DFT results

Within r²SCAN, tetragonal YV2Pd9 (P4/mmm) is found to have a net magnetic moment μ of 0.00 μ_B/atom. trigonal CdNiIO6 (P-31c) was studied in r²SCAN, where its DOS effective mass m_d* of the conduction band equals 7.6 mₑ, its effective density of states for electrons at room temperature equals 5.3e+20 cm^-3, its splitting between the lowest CB and the next like-spin CB equals 0.01 eV, its effective mass of holes equals 5.2 mₑ, its valence band DOS mass equals 4.7 mₑ and its 300 K effective density of valence-band states N_V equals 2.6e+20 cm^-3. orthorhombic C3H7CdCl2NO2 (Pna2_1) was studied in r²SCAN+rVV10, where its electric field gradient V_zz at N equals 1.73 ×10²¹ V/m², its N quadrupolar asymmetry parameter η_Q equals 0.81, its size of the N NMR quadrupolar coupling C_Q equals 0.853 MHz, its highest-frequency N NQR line equals 0.811 MHz, its electric field gradient V_zz at Cd equals 3.74 ×10²¹ V/m² and its Cd quadrupolar asymmetry parameter η_Q equals 0.70. Within r²SCAN, tetragonal Sc5ZrIn4 (P4/mmm) is found to have a saturation magnetization of 0.019 T and a spin polarisation at the Fermi level of 1 %. cubic ScMgIr4 (F-43m) was studied in r²SCAN, where its avg. Bader vol. (Sc) equals 10.7 Å3, its avg. Bader vol. (Mg) equals 5.8 Å3 and its avg. Bader vol. (Ir) equals 20.6 Å3. Within r²SCAN+U, ZnMnF6 (R-3) is found to have an elastic modulus c15 of -7.5 GPa. Within r²SCAN, monoclinic Sr2SiSe4 (P2_1/m) is found to have a band gap E_g neglecting spin-orbit coupling (r2SCAN) of 2.69 eV. tetragonal Pt9CuSn2 (P4/mmm) was studied in r²SCAN, where its avg. Bader vol. (Pt) equals 16.8 Å3, its avg. Bader vol. (Cu) equals 10.1 Å3 and its avg. Bader vol. (Sn) equals 13.3 Å3. Within r²SCAN, tetragonal CaHf(AsO4)2 (I-4m2) is found to have an effective mass of electrons of 0.47 mₑ. Within r²SCAN+U+rVV10, Fe2HBr6 (P-1) is found to have a DOS effective mass m_d* of the conduction band of 15 mₑ, an effective density of states for electrons at room temperature of 1.4e+21 cm^-3, a splitting between the lowest CB and the next like-spin CB of 0.00 eV, an effective mass of holes of 44 mₑ, a valence band DOS mass of 10 mₑ and a 300 K effective density of valence-band states N_V of 8.1e+20 cm^-3. Within r²SCAN+rVV10, tetragonal Cd3BeTe4 (I-42m) is found to have a bulk modulus B of 47 GPa. rhombohedral TlAcCl (R-3m) was studied in r²SCAN+rVV10, where its V/N equals 31.0 Å³/atom.